- CuFeOTe [#156]: CHGNet 0.3.0 (machine-learned potential) (remark: not the ground state) elastic constant C$_{11}$ 91.88 GPa, elastic constant C$_{12}$ 68.14 GPa, elastic constant C$_{13}$ 35.66 GPa, elastic constant C$_{33}$ -0.34 GPa, elastic constant C$_{44}$ 0.53 GPa
- HgSe [#225], using the PbSe cell parameters: PET-OMat-S (machine-learned potential) elastic constant C$_{11}$ 12.00 GPa, elastic constant C$_{12}$ 21.21 GPa, elastic constant C$_{44}$ 16.90 GPa
- LaYH$_{6}$O$_{6}$ [#174]: PBEsol (remark: doubtful: the cell is unstable against strain in DFT) elastic constant C$_{11}$ 106.5 GPa, elastic constant C$_{12}$ 45.73 GPa, elastic constant C$_{13}$ 53.73 GPa, elastic constant C$_{33}$ 152.2 GPa, elastic constant C$_{44}$ -94.63 GPa
- B2 NbRu [#221]: PBEsol (remark: doubtful: the cell is unstable against strain in DFT) elastic constant C$_{11}$ 153.0 GPa, elastic constant C$_{12}$ 304.5 GPa, elastic constant C$_{44}$ 75.79 GPa
- LaLuO$_{3}$ [#156]: MACE-MPA-0+D3(BJ) (machine-learned potential) elastic constant C$_{11}$ 181.8 GPa, elastic constant C$_{12}$ 159.7 GPa, elastic constant C$_{13}$ 85.83 GPa, elastic constant C$_{33}$ 169.9 GPa, elastic constant C$_{44}$ 60.09 GPa
- HfO$_{2}$ [#137]: SevenNet-0 (machine-learned potential) elastic constant C$_{11}$ 348.3 GPa, elastic constant C$_{12}$ 223.9 GPa, elastic constant C$_{13}$ 49.13 GPa, elastic constant C$_{33}$ 217.8 GPa, elastic constant C$_{44}$ -4.30 GPa
- ZnSnO2 [P4mm]: MACE-MPA-0+D3(BJ) (machine-learned potential) (remark: doubtful: the cell is unstable against strain in DFT) elastic constant C$_{11}$ 101.2 GPa, elastic constant C$_{12}$ 63.90 GPa, elastic constant C$_{13}$ 6.50 GPa, elastic constant C$_{33}$ 17.69 GPa, elastic constant C$_{44}$ -1.99 GPa
- Ru [#229]: MACE-MPA-0 (machine-learned potential) (remark: doubtful: the cell is unstable against strain in DFT) elastic constant C$_{11}$ 16.37 GPa, elastic constant C$_{12}$ 347.1 GPa, elastic constant C$_{44}$ 150.7 GPa
- CaAg$_{4}$Cd$_{2}$Sn [#166]: PET-OMAD-S (machine-learned potential) elastic constant C$_{11}$ 103.4 GPa, elastic constant C$_{12}$ 57.82 GPa, elastic constant C$_{13}$ 51.47 GPa, elastic constant C$_{33}$ 71.51 GPa, elastic constant C$_{44}$ 1.61 GPa
- Pb$_{2}$HfTiO$_{6}$ [#99]: MACE-MPA-0+D3(BJ) (machine-learned potential) elastic constant C$_{11}$ 252.7 GPa, elastic constant C$_{12}$ 83.65 GPa, elastic constant C$_{13}$ 86.06 GPa, elastic constant C$_{33}$ 144.4 GPa, elastic constant C$_{44}$ -51.34 GPa
- Sr$_{2}$CaMoO$_{6}$ [#225], using the Ba$_{2}$CaMoO$_{6}$ cell parameters: PET-MAD-S 1.6 (machine-learned potential) elastic constant C$_{11}$ 211.1 GPa, elastic constant C$_{12}$ 42.85 GPa, elastic constant C$_{44}$ -92.19 GPa
- rock salt VO [#225]: r2SCAN+rVV10 (remark: doubtful: the cell is unstable against strain in DFT) elastic constant C$_{11}$ 591.5 GPa, elastic constant C$_{12}$ 112.6 GPa, elastic constant C$_{44}$ -102.5 GPa